Computed values

Q: What does r²SCAN with independent particles and HSE06's gap give for Li6BP(PO4)2 (Pm)?
A: The polarization anisotropy of the absorption onset is 1.35 eV, the high-frequency dielectric constant ε_∞ in the independent-particle approximation is 3.67, the theoretical maximum solar cell efficiency for a film 500 nm thick is 30.8 % and the absorption coefficient at 589 nm is 7.76 per μm.

Q: What does HSE06 hybrid DFT give for wurtzite AlN (P63mc) (temperature: 500)?
A: The lattice thermal conductivity along the c axis at 500 K (BTE, HSE06) is 149.93 W m-1 K-1.